Computed values

Mn<sub>2</sub>O<sub>3</sub> (manganese oxide) (space group Pnma) by r²SCAN -> calculated density 5.55 g/cm^3, cohesive energy per atom 4.99 eV atom⁻¹; vs lab value: Mn2O3 (Ia-3): cohesive energy = 2267.9 kJ/mol (298.15 K, atomisation enthalpy at 298 K); Mn2O3 (phase not stated): density = 4.8 g/cm³
MgVN2 (space group P63/mmc), no spin by r²SCAN -> calculated density 4.75 g/cm^3, cohesive energy per atom 5.11 eV atom⁻¹, electronic DOS g(E<sub>F</sub>) 0.768 per eV per atom
TiMo4Fe3 (space group R-3m) by r²SCAN -> calculated density 8.73 g/cm^3, formation energy ΔE<sub>cp</sub> relative to the most competing phases 185 meV atom⁻¹, cohesive energy per atom 5.05 eV atom⁻¹, electronic DOS g(E<sub>F</sub>) 0.71 per eV per atom
Sc<sub>2</sub>CS (space group R-3m) by r2SCAN+rVV10 -> calculated density 3.67 g/cm^3, formation energy ΔE<sub>cp</sub> relative to the most competing phases -64 meV atom⁻¹, cohesive energy per atom 6.39 eV atom⁻¹
La<sub>2</sub>NiO<sub>4</sub> (lanthanum nickel oxide) (space group I4/mmm) by r²SCAN -> calculated density 7.09 g/cm^3, formation energy ΔE<sub>cp</sub> relative to the most competing phases -1 meV atom⁻¹, cohesive energy per atom 6.38 eV atom⁻¹; vs lab value: La2NiO4 (Fmmm): density = 7.02 g/cm³ (powder, 298 K, from literature cell parameters, X-ray density)
Au<sub>2</sub>GaSi<sub>2</sub> (gold gallium silicide) (space group P2<sub>1</sub>/m), spin polarisation off by r²SCAN -> calculated density 9.03 g/cm^3, cohesive energy per atom 3.89 eV atom⁻¹, electronic DOS g(E<sub>F</sub>) 0.192 per eV per atom
Ba2NiAs2 (space group Pbam) by r²SCAN -> calculated density 5.33 g/cm^3, formation energy ΔE<sub>cp</sub> relative to the most competing phases 106 meV atom⁻¹, cohesive energy per atom 3.86 eV atom⁻¹
YNb<sub>3</sub>O<sub>6</sub> (yttrium niobium oxide) (space group Immm) by r²SCAN -> calculated density 6.26 g/cm^3, formation energy ΔE<sub>cp</sub> relative to the most competing phases 87 meV atom⁻¹, cohesive energy per atom 6.95 eV atom⁻¹